Relaxed structures from a DFT study of B on Mg's site in MgZn7Se8 (F-43m)

They can include metastable forms and reference structures, such as a clean host or a free molecule. Learned potentials proposed many of the starting structures, and made any amorphous part.

A periodic cell (BMg3Se32Zn28, charge -1), relaxed in DD-RSH-CAM with forces of up to 0.15 eV/Å left:
64
Lattice="0 11.4043 0 -11.4043 0 0 0 0 11.4043" pbc="T T T"
Zn -0.035 5.625 0.019
Mg -5.563 5.842 0.03
Zn -5.781 11.371 0.02
Zn -2.794 2.713 0.055
Zn -8.498 2.908 0.131
Zn -8.693 8.611 0.055
Se -9.957 1.449 1.321
Se -4.022 7.384 1.273
Se -4.329 1.382 1.443
Se -10.024 7.076 1.443
Se -1.444 4.223 1.461
Se -7.041 4.364 1.472
Se -7.183 9.961 1.461
Se -0.849 10.556 1.577
Zn -2.907 5.795 2.744
Zn -5.61 8.498 2.744
Zn -8.638 0.092 2.806
Zn -11.313 2.768 2.806
Zn -0.007 8.594 2.795
Zn -2.811 11.399 2.795
Zn -5.7 2.869 2.892
Zn -8.536 5.706 2.892
Se -1.445 7.163 4.225
Se -4.242 9.961 4.224
Se -1.423 1.445 4.29
Se -7.16 1.451 4.273
Se -9.954 4.245 4.273
Se -4.239 4.322 4.261
Se -7.084 7.167 4.261
Se -9.961 9.982 4.291
Zn -8.561 2.844 5.735
Zn -2.829 2.87 5.692
Zn -5.717 5.689 5.69
Mg -0.043 5.668 5.722
Zn -2.873 8.532 5.683
Zn -8.536 8.576 5.692
Mg -5.738 11.362 5.722
Zn -0.04 11.366 5.696
Se -10.012 1.394 7.143
Se -4.278 1.478 7.116
Se -9.928 7.128 7.116
Se -4.302 7.103 7.141
Se -1.462 9.944 7.138
Se -1.413 4.148 7.236
Se -7.128 4.278 7.157
Se -7.257 9.992 7.236
Zn -2.918 0.017 8.528
Zn -2.903 5.601 8.54
Zn -11.39 8.488 8.529
Zn -5.805 8.502 8.54
Zn -5.726 2.819 8.586
Zn -8.587 5.68 8.586
Zn -8.713 0.011 8.709
Zn -11.394 2.692 8.709
Se -1.399 6.981 9.887
Se -4.424 10.007 9.887
Se -7.176 1.435 10.014
Se -9.971 4.23 10.013
Se -4.236 4.163 10.019
Se -7.243 7.169 10.019
Se -1.373 1.104 10.131
Se -10.301 10.033 10.132
Zn -2.285 9.12 10.682
B -0.822 10.583 10.935

A periodic cell (BMg3Se32Zn28, net moment 1 μB), relaxed in DD-RSH-CAM with forces of up to 0.13 eV/Å left:
64
Lattice="0 11.4043 0 -11.4043 0 0 0 0 11.4043" pbc="T T T"
Zn -2.796 2.789 0.017
Zn -0.002 5.695 0
Zn -8.609 8.603 0.016
Zn -5.705 11.398 0
Se -10.187 1.211 1.226
Se -1.213 10.183 1.214
Se -4.278 1.421 1.421
Se -7.188 4.212 1.424
Se -1.422 4.268 1.422
Se -9.978 7.121 1.42
Se -4.205 7.194 1.42
Se -7.131 9.977 1.421
Zn -2.793 0.033 2.791
Zn -0.017 2.788 2.794
Zn -2.85 5.712 2.848
Zn -5.687 8.55 2.848
Zn -11.366 8.605 2.793
Zn -8.61 11.382 2.795
Zn -5.72 2.848 2.856
Zn -8.552 5.68 2.856
Se -7.191 1.425 4.217
Se -9.974 4.208 4.216
Se -1.422 7.193 4.205
Se -4.205 9.977 4.203
Se -1.422 1.421 4.276
Se -4.271 4.275 4.269
Se -7.124 7.128 4.27
Se -9.978 9.978 4.277
Mg -5.697 0.002 5.696
Zn -8.552 2.848 5.691
Zn -2.858 2.847 5.717
Mg -11.396 5.702 5.696
Zn -5.703 5.696 5.702
Zn -8.552 8.541 5.718
Zn -2.849 8.55 5.685
Zn -0.002 11.398 5.704
Se -9.981 1.417 7.13
Se -7.13 4.27 7.128
Se -4.271 7.128 7.123
Se -1.422 9.976 7.129
Se -4.218 1.425 7.19
Se -1.426 4.212 7.185
Se -9.974 7.182 7.19
Se -7.188 9.974 7.186
Zn -5.694 2.847 8.55
Zn -8.615 0.013 8.614
Zn -11.385 2.785 8.612
Zn -8.552 5.705 8.55
Zn -2.857 5.68 8.55
Zn -5.72 8.541 8.55
Zn -0.017 8.604 8.609
Zn -2.796 11.38 8.609
Se -7.132 1.418 9.98
Se -4.217 4.208 9.972
Se -9.982 4.268 9.981
Se -1.421 7.122 9.976
Se -7.191 7.18 9.972
Se -4.279 9.977 9.976
Se -1.229 1.215 10.183
Se -10.187 10.171 10.187
Zn -8.615 2.784 11.385
Mg -5.697 5.702 11.395
Zn -2.793 8.607 11.364
B 0 11.403 11.4
